Simulation summary

Calculations on tetragonal Ca$_2$GeSiN$_4$ [I-4] with PBEsol yield a bulk modulus of 131 GPa. Calculations on monoclinic ReGe$_2$ [C2/m] with r2SCAN yield a volume of 16.1 Å³/atom. Calculations on alpha-GaLiO$_2$ with QSGW yield a least direct gap by QSGW of 8.42 eV. Experimentally, GaLiO2 (orthorhombic, Pna21) has a band gap of 5.6 eV. Calculations on AcNiC2 [Amm2] with PBEsol yield a shear modulus of 78 GPa and a Young's modulus of 197 GPa. Calculations on orthorhombic AlFe$_6$B$_6$(010) surface [Cmmm] with RPBE (remark: on (010), with the saddle 0.01 eV below the gas) yield a barrier to splitting gaseous H2O in RPBE of 0.00 eV. With r2SCAN, we obtain for monoclinic Nb$_{24}$As$_{17}$S$_{10}$ [Cm] a volume of 17.5 Å³/atom. With r2SCAN+U, we obtain for orthorhombic Fe$_3$V$_2$O$_{12}$As [Cmcm] an energy of formation of -1.89 eV/atom. Calculations on orthorhombic CuGeO$_3$ with r2SCAN+U yield a density of 5.07 g/cm³ and an energy above competing phases of 19 meV/atom. Measurements on it find a density of 5.11 g/cm³. With r2SCAN, we obtain for interstitial H in ScCu2Si2 [I4/mmm] a binding energy of one added H atom of -0.90 eV, a volume that one added H atom takes up of 2.4 Å³ and a change of the cell's net moment with one H atom added of 0.00 μB. With r2SCAN+rVV10, we obtain for monoclinic In$_2$Mg$_5$Li$_2$O$_9$ [Cm] a volume of 9.8 Å³/atom. Calculations on cubic NiMg$_6$O$_8$ [Fm-3m] with r2SCAN+U yield a volume of 9.6 Å³/atom. With r2SCAN, we obtain for rhombohedral PdIr$_2$Co [R3m] a volume of 13.7 Å³/atom. Calculations on orthorhombic RbGeON(110) surface [Ima2] with r2SCAN yield a surface energy of 0.64 J/m2. With G₀W₀@r2SCAN, we obtain for Cs3Li2AlAs2Te [Cmme] a theoretical band gap by G0W0 of 2.79 eV. With DD-r2SCANH with spin-orbit coupling, we obtain for orthorhombic Cd$_2$SiO$_4$ [Fddd] an excess of the least direct gap over the band gap by DD-r2SCANH of 0.11 eV. With HSE06 with spin-orbit coupling, we obtain for NaCuMgTe2 [P3m1] an excess of the least direct gap over the band gap by HSE06 with spin-orbit coupling of 0.00 eV and a narrowing of HSE06's band gap by spin-orbit coupling of 0.17 eV. Calculations on the (11-20) surface of GaCrO3 [R3c] with r2SCAN yield a surface energy of 1.92 J/m2. With r2SCAN, we obtain for tetragonal Cu$_6$Hf$_{16}$Y$_2$Ca$_{10}$BaTe$_{12}$Se [P4/mmm] (remark: the magnetic order is undecided) a largest atomic moment of 0.31 μB, a magnetisation of 0.02 T and a size of the spin polarisation at Fermi level of 10 %. Calculations on cubic CuLaO$_3$ [Pm-3m] with r2SCAN+U+rVV10 yield a theoretical least direct gap of 1.08 eV. Calculations on monoclinic Ti$_5$HfC$_3$ [C2/m] with r2SCAN (remark: with most of the surface rearranged) yield an elongation of the equilibrium shape of 1.15, a flatness of the equilibrium shape of 1.02, a share of the equilibrium shape on its main form of face of 27 %, a mean surface energy of the equilibrium shape of 2.40 J/m², a formation energy of a 5 nm particle of -0.441 eV per atom and a sphericity of the equilibrium shape of 0.94. Calculations on cubic In$_2$HgS$_4$(100) surface [Fd-3m] with r2SCAN+rVV10 yield a surface energy of 0.56 J/m2. With r2SCAN, we obtain for cubic RuCoTa$_2$ [Fm-3m] a net moment of 0.56 μB/atom. Calculations on tetragonal Bi$_2$Pb$_2$O$_4$Se [I4/mmm] (orbitals: Bi O Pb Se) with r2SCAN+rVV10 yield a theoretical excess of a free layer's least direct gap over its band gap of 0.77 eV, a depth of a free layer's highest filled level below the vacuum's of 3.70 eV, a step in the vacuum level across a free layer of 0.00 eV, a theoretical excess of a free layer's band gap over the crystal's of 0.05 eV and a net moment of a free layer of 0 μB per nm². With r2SCAN+rVV10, we obtain for BaAcAgTe3 [Pnma] a net moment of 0.00 μB/atom. With r2SCAN, we obtain for Cu at infinite dilution in hexagonal Mo$_3$Zr$_2$C$_5$ [P-6m2] a heat of solution of Cu of 2.86 eV, a heat of solution of Cu at saturation of 2.86 eV, a change of volume by one atom of Cu of 9.2 Å³ and an excess of the heat at saturation over that from the element of 0.00 eV. With r2SCAN, we obtain for trigonal Ga$_{11}$TlAs$_{12}$ [P3m1] a net moment of 0.00 μB/atom. With r2SCAN, we obtain for rhombohedral Al$_6$TeO$_{12}$ [R-3] a volume of 9.1 Å³/atom. With r2SCAN, we obtain for PrUP2 [P4/mmm] an energy of formation of -1.52 eV/atom. With r2SCAN, we obtain for hexagonal Zr$_5$ScO$_6$ [P-62m] an energy of formation of -2.92 eV/atom. With r2SCAN, we obtain for monoclinic RuAlO$_4$ [P2$_1$/c] a net moment of 0.00 μB/atom. Calculations on monoclinic Mo$_3$Sc$_2$O$_{12}$ [P2/c] with HSE06 yield a theoretical band gap of 4.09 eV. Calculations on rhombohedral Hf$_2$MgCaO$_6$ [R-3] with r2SCAN yield a net moment of 0.00 μB/atom.